Task: estimate the r2SCAN with spin–orbit coupling result for Ca2 In1 S4 [#2].
Answer: valence-band spin splitting Δ_v 0.00 meV, k-linear spin-splitting coefficient of the valence band 0.00 eV Å, conduction-band spin splitting 0.00 meV and linear spin-splitting coefficient of the conduction band 0.00 eV Å

Q: What does r²SCAN give for Au6 Sc2 Zr1 [#12]?
A: The magnitude of the Zr quadrupole coupling constant is 10.4 MHz and the highest nuclear quadrupole resonance frequency of zirconium is 2.78 MHz.

Task: estimate the HSE06 result for YIrH6 [R-3m].
Answer: computed band-gap energy 2.86 eV

Q: What does r2SCAN+rVV10 shifted to the HSE06 gap give for Hf1 Hg1 S2 [#160]?
A: The computed blueshift of the absorption onset from the bandgap is 0.35 eV, the direct-transition absorption onset at α = 10 × 10⁴ cm⁻¹ is 2.29 eV, the 589 nm absorption coefficient due to k-conserving transitions is 7.0 per μm and the limiting efficiency of a 0.5-micrometre-thick solar cell based on the direct absorption spectrum is 8.3 %.

Q: What does r²SCAN give for Ge1 Rh1 Sr1 [#198]?
A: The n(Rh 4d) per atom summed over filled states is 8.6, the mean energy of the filled rhodium 4d states measured from the Fermi level is -2.28 eV, the n(Ge 4s) per atom summed over filled states is 1.5, the mean energy of the filled germanium 4s states measured from the Fermi level is -8.72 eV, the n(Ge 4p) per atom summed over filled states is 3.1 and the mean energy of the filled germanium 4p states measured from the Fermi level is -2.69 eV.

Task: estimate the r²SCAN result for In1 Zn11 [#141].
Answer: formation enthalpy 0.04 eV per atom

Q: What does r2SCAN+rVV10 give for C12H11N3 [#4]?
A: The energy separation between the two highest valence bands is 0.00 eV.

Q: What does r²SCAN give for Ga1 In2 Mg1 [#123]?
A: The shear modulus of elasticity is 12.5 GPa, the E is 34.6 GPa, the Poisson ratio is 0.38, the density is 6.04 g/cm3, the bulk modulus (K) is 48.7 GPa and the universal elastic anisotropy index is 0.11.